We ran RPBE//rev-vdW-DF2 on the elementary step Si(CH3)(OC(CF3)(CHC(CF3)(O)))* → SiOC(CF3)(CHC(CF3)(O))* + CH3* over Ir(111) and found that its forward activation barrier from the adsorbed reactant is 1.18 eV. We ran rev-vdW-DF2 on the reaction cyclo[CCHCH2CHCHCHCH2CH]* → cyclo[CCCH2CHCHCHCH2CH]* + H* on Rh(111) (remark: this method missed its lab check) and found that its forward activation barrier from the adsorbed reactant is 0.45 eV. We ran rev-vdW-DF2 on the reaction CN* → C* + N* on Hf/N-terminated HfN(100) (remark: this method missed its lab check; the program warned about an electronic state; a much lower path may exist) and found that its forward activation barrier from the adsorbed reactant is 3.37 eV. When surface decomposition of SiFI2* to SiFI* + I* on the Si termination of NiSi2(111) is calculated with optB88-vdW//rev-vdW-DF2 (remark: the same calculation in rev-vdW-DF2 missed its lab check), the forward activation barrier from the adsorbed reactant is 0.67 eV. When the reaction CFO* → CF* + O* on Mo(110) is calculated with optB88-vdW//rev-vdW-DF2 (remark: the same calculation in rev-vdW-DF2 missed its lab check), the forward activation barrier from the adsorbed reactant is 0.30 eV. We ran optB88-vdW//rev-vdW-DF2 on decomposition of adsorbed CHCC to adsorbed CH and adsorbed C2 on the Co(0001) surface (remark: the same calculation in rev-vdW-DF2 missed its lab check) and found that its forward activation barrier from the adsorbed reactant is 1.03 eV. When the decomposition of surface-bound CH3I to surface-bound CH3 and iodine adatom on Cu(111) is calculated with RPBE//rev-vdW-DF2 (remark: the reactant is unbound in this method, so this means little), the forward activation barrier from the adsorbed reactant is 0.76 eV. When the surface reaction CH3NCH_ads → CH3NC_ads + H_ads on C54-type TiSi2(131) terminated by both Si and Ti atoms (axis convention a < b < c) is calculated with rev-vdW-DF2 (remark: this method missed its lab check), the forward activation barrier from the adsorbed reactant is 0.75 eV. We ran r2SCAN+rVV10//rev-vdW-DF2 on the reaction Al(N(CH3)2)(CH3)2* → Al(N(CH3)2)(CH3)* + CH3* on Al/Sc-terminated Al3Sc(111) (remark: the same calculation in rev-vdW-DF2 missed its lab check) and found that its forward activation barrier from the adsorbed reactant is 0.52 eV and its transition-state level on the energy profile, with the gas-phase reactant as zero is -1.24 eV. We ran RPBE//rev-vdW-DF2 on the reaction N(CH3)2* → CH3NCH2* + H* on Ru/Si-terminated CsCl-type RuSi(110) and found that its forward activation barrier from the adsorbed reactant is 0.89 eV. When Pt(CH3)2(CO)2* → Pt(CH3)2(CO)* + CO* on Si-terminated PtSi(011) (b < a < c) is calculated with r2SCAN+rVV10//rev-vdW-DF2 (remark: the same calculation in rev-vdW-DF2 missed its lab check; it probably has a faster way to split), the forward activation barrier from the adsorbed reactant is 0.40 eV and the transition-state level on the energy profile, with the gas-phase reactant as zero is -1.23 eV. When the reaction Mo(N(CH3)2)2(NH3)* → Mo(N(CH3)2)2(NH2)* + H* on Mo/N-terminated β-Mo2N(001) is calculated with r2SCAN+rVV10//rev-vdW-DF2 (remark: the same calculation in rev-vdW-DF2 missed its lab check; the barrier may be too low, as DFT didn't follow the whole path), the forward activation barrier from the adsorbed reactant is 0.83 eV. We ran r2SCAN+rVV10//rev-vdW-DF2 on SiCl2F2_ad → SiCl2F_ad + F_ad on IrSi (011) (Si-terminated, axes b < a < c) (remark: the same calculation in rev-vdW-DF2 missed its lab check; further bonds break past the saddle) and found that its forward activation barrier from the adsorbed reactant is 0.77 eV and its transition-state level on the energy profile, with the gas-phase reactant as zero is 0.31 eV. When surface decomposition of AlCl2* to AlCl* + Cl* on the Al termination of RuAl(100) is calculated with rev-vdW-DF2 (remark: this method missed its lab check), the forward activation barrier from the adsorbed reactant is 0.34 eV. We ran RPBE//rev-vdW-DF2 on the acac* → CH3CCHC(CH3)O* + O* reaction on aluminum/rhodium-terminated RhAl(110) (acac: acetylacetonate) and found that its forward activation barrier from the adsorbed reactant is 0.47 eV. We ran r2SCAN+rVV10//rev-vdW-DF2 on decomposition of adsorbed CHCHO to adsorbed HCO and adsorbed CH on the W(110) surface (remark: the same calculation in rev-vdW-DF2 missed its lab check) and found that its forward activation barrier from the adsorbed reactant is 0.61 eV. We ran RPBE//rev-vdW-DF2 on cyclo[CCCH(O)CHCHCH]_ad → CCHCHCHCH(C)O_ad on the (10-15) surface of Ru and found that its forward activation barrier from the adsorbed reactant is 0.67 eV. When the reaction CoCp(CO)* → Co(Cp)* + CO* on Co/Si-terminated CoSi2(110) is calculated with RPBE//rev-vdW-DF2, the forward activation barrier from the adsorbed reactant is 0.61 eV. When the transformation of surface-bound Ta(NH)F4 into surface-bound Ta(HF)NF3 on the nitrogen-terminated (10-11) face of epsilon-TaN is calculated with optB88-vdW//rev-vdW-DF2 (remark: the same calculation in rev-vdW-DF2 missed its lab check), the forward activation barrier from the adsorbed reactant is 1.64 eV. We ran rev-vdW-DF2 on the reaction NbCp(CO)4* → NbCp(CO)3* + CO* on Si-terminated NbSi2(10-12) (remark: this method missed its lab check) and found that its forward activation barrier from the adsorbed reactant is 0.34 eV and its transition-state level on the energy profile, with the gas-phase reactant as zero is -1.25 eV. We ran optB88-vdW//rev-vdW-DF2 on Ti(NH3)Br4* → Ti(NH3)Br3* + Br* on N/Ti-terminated TiN(100) (remark: the same calculation in rev-vdW-DF2 missed its lab check) and found that its forward activation barrier from the adsorbed reactant is 0.73 eV. We ran r2SCAN+rVV10//rev-vdW-DF2 on scission of surface-bound H2 to 2 surface-bound H atoms on the Al/Co termination of CoAl(110) (remark: the same calculation in rev-vdW-DF2 missed its lab check; it probably has a faster way to split; the saddle is mainly another motion than the bond's breaking; the slab's lower magnetic state isn't used) and found that its forward activation barrier from the adsorbed reactant is 0.01 eV and its transition-state level on the energy profile, with the gas-phase reactant as zero is -0.03 eV. We ran RPBE//rev-vdW-DF2 on breakdown of COH already adsorbed on nickel (111) into OH* and adsorbed C and found that its forward activation barrier from the adsorbed reactant is 1.91 eV. When the reaction cod* → cyclo[CH2CH2CHCHCH2CHCHCH]* + H* on Al-terminated θ-CuAl2(001) (cod: 1,5-cyclooctadiene) is calculated with rev-vdW-DF2 (remark: this method missed its lab check), the forward activation barrier from the adsorbed reactant is 1.15 eV and the transition-state level on the energy profile, with the gas-phase reactant as zero is -0.14 eV. We ran rev-vdW-DF2 on surface decomposition of Al(CH3)3Br* to Al(CH3)3* + Br* on the Al termination of Al3Ta(110) (remark: this method missed its lab check; only an estimate, as no saddle converged) and found that its forward activation barrier from the adsorbed reactant is 0.29 eV. We ran rev-vdW-DF2 on SiCl2CH3(ads) → CH3(ads) + SiCl2(ads) on Si-terminated t-WSi2(112) (remark: this method missed its lab check; only an estimate, as no saddle converged) and found that its forward activation barrier from the adsorbed reactant is 0.98 eV. When dissociation of adsorbed SiHI2 into adsorbed SiHI and an adsorbed I atom on Si-terminated MnP-type RhSi(011) (axes b < a < c) is calculated with optB88-vdW//rev-vdW-DF2 (remark: the same calculation in rev-vdW-DF2 missed its lab check), the forward activation barrier from the adsorbed reactant is 0.01 eV. We ran RPBE//rev-vdW-DF2 on CH2N* → HCN* + H* on Al/Ni-terminated NiAl(110) and found that its forward activation barrier from the adsorbed reactant is 1.44 eV.